| compound | symmetry | method | result |
|---|---|---|---|
| PtBaGe | P-6m2, no. 187 | PBEsol | density of states within about 0.2 eV of the Fermi level 0.852 states/eV per atom; Drude plasma energy (mean over directions) 4.087 eV; Drude plasma energy (in the basal plane) 4.703 eV; Drude plasma energy (along c) 2.426 eV; resistivity times mean free path, ρλ (mean over directions) 15.91 10⁻¹⁶ Ω m²; resistivity times mean free path, ρλ (in the basal plane) 13.78 10⁻¹⁶ Ω m² |
| ordered W0.5Mo1.5N | Imm2, no. 44 | PBE | density of states within about 0.2 eV of the Fermi level 0.546 states/eV per atom |